Computed values

compound; symmetry; case; theory; remark; result
BiTeSe4; P2/m; (011) surface; optB86b-vdW; -; surface energy 0.36 J/m2
La₁₂CoNi₉Ir₂Al₁₂; P31m, No. 157; -; r²SCAN+rVV10; -; energy of formation -0.52 eV/atom
Bi2CdZnO4BrCl; Pm; -; r²SCAN+rVV10; -; net moment 0.00 μB/atom
GdPd₆Sn; Fm3̄m, No. 225; -; r2SCAN meta-GGA; the magnetic order is undecided; net moment 0.89 μB/atom
W₂FeB₂; Immm, No. 71; -; r2SCAN meta-GGA; -; energy of formation -0.36 eV/atom
Al2Si2O7; C2/c; -; r2SCAN meta-GGA; -; "hole self-trapping energy 0.95 eV; depth of the self-trapped hole's level 2.47 eV; depth of the level of a hole self-trapped on O 2.47 eV"
Mg7Zn2As2Te6; P-3m1; -; DD-r²SCANH with spin-orbit coupling; -; calculated band gap 1.55 eV
LiGeSiN₃; Cc, No. 9; -; r²SCAN+rVV10; -; net moment 0.00 μB/atom
Y₁₂O₁₂(CN₂)₄TeSe; P2/m, No. 10; -; a fit to the RPA's screening (on r²SCAN's bands); -; inverse range of the screening 1.34 Å⁻¹
LiMg6InTe8; Imm2; -; r²SCAN+rVV10; -; bulk modulus 36 GPa
LaInN₂ (101) surface; Pnma, No. 62; -; r2SCAN meta-GGA; -; ionization energy 3.77 eV
HfFeAl; Cmcm, No. 63; -; r2SCAN meta-GGA; -; "shear modulus 91 GPa; Young's modulus 221 GPa"
GaAl2GeSiAs3; R3m; -; r2SCAN meta-GGA; -; energy of formation -0.40 eV/atom
Ag₁₆Cd₇PdGe₈S₃₂; P1, No. 1; NSP calculation; r²SCANh; -; energy of formation -0.45 eV/atom
ThOs₂P₂; P3₂21, No. 154; -; r²SCAN+rVV10; -; energy of formation -0.90 eV/atom
orthorhombic silver(I) sulfate; Fddd, No. 70; element: Ag, temperature: 600, vacancies: 0; PET-MAD corrected by r²SCAN, by classical dynamics; an upper limit; "log tracer diffusion coefficient of Ag (or its upper limit) at 600 K in the perfect crystal -7.80 log₁₀ of cm²/s; log10 of Ag's ionic conductivity (or its upper limit) at 600 K in the perfect crystal, in dynamics under a potential corrected by DFT -3.00 S/cm"